DFT results

Calculations on substitutional beryllium on an tantalum site in a-Cu50Ta50 (mean over sites) with RPBE on r2SCAN geometries (remark: the same calculation in r2SCAN missed its lab check; a learned potential made the glass; only 2 sites gave a value; sites were chosen for an easy hop of the host's atom) yield a ΔQ relative to Ta self-diffusion (ΔEm − Eb, vacancy mechanism, Eb > 0 for attraction) of 0.23 eV.

With PBEsol on r2SCAN geometries, we obtain for substitutional antimony on an tantalum site in a-Ru50Ta50 (mean over sites) (remark: the same calculation in r2SCAN missed its lab check; a learned potential made the glass; only 1 site gave a value; sites were chosen for an easy hop of the host's atom) a ΔQ relative to Ta self-diffusion (ΔEm − Eb, vacancy mechanism, Eb > 0 for attraction) of -1.22 eV.